Simulation summary

N8 Si6 Sr1 (110) (Imm2), terminated by half a layer of Sr over N by r2SCAN -> position of filled surface states above the valence band edge 0.18 eV, energy of the lowest unoccupied surface state below the CBM 0.63 eV, direction-averaged surface stress (tensile positive) -1.0 N/m
tetragonal Gd2Mo3O12 (201), terminated by O (out of 3 O) over O, O, Gd, 2 O (out of 3 O) and O by r2SCAN -> position of filled surface states above the valence band edge 0.36 eV, direction-averaged surface stress (tensile positive) 0.6 N/m
Ho(TeO3)Cl (Pnma), (101) surface, ending in O over Te and Cl by r2SCAN (remark: 4f levels left out) -> position of filled surface states above the valence band edge 0.71 eV, direction-averaged surface stress (tensile positive) 0.9 N/m
B5 Nd1 Ni1 O10 (10-1) (P2_1/c), terminated by O over B (out of BO), half a layer of O, O (out of BO) and O by r²SCAN+U (remark: 4f levels left out) -> position of filled surface states above the valence band edge 1.35 eV, direction-averaged surface stress (tensile positive) 1.4 N/m
Li2 O4 Si1 Zn1 (021) (P2_1/c), terminated by 2 Li over 2 O by r2SCAN -> position of filled surface states above the valence band edge 0.70 eV, energy of the lowest unoccupied surface state below the CBM 0.43 eV, direction-averaged surface stress (tensile positive) -0.1 N/m
H7 K2 O9 P3 (101) (P-1), terminated by HO (out of HO3) over half a layer of H, PO, H, 2 O, half a layer of H, 2 O (out of HO3) and K by r2SCAN -> position of filled surface states above the valence band edge 0.46 eV, energy of the lowest unoccupied surface state below the CBM 0.39 eV, direction-averaged surface stress (tensile positive) 0.0 N/m
K1 Mo2 O8 Sc1 (10-12) (P-3m1), terminated by half a layer of O over half a layer of O and MoO2 by r2SCAN -> position of filled surface states above the valence band edge 0.40 eV, direction-averaged surface stress (tensile positive) 0.4 N/m
C2H8Cl2CuN4 (C2/c), (100) surface, ending in CuNCl over N by r²SCAN+rVV10 -> position of filled surface states above the valence band edge 0.14 eV, energy of the lowest unoccupied surface state below the CBM 0.22 eV, direction-averaged surface stress (tensile positive) 0.1 N/m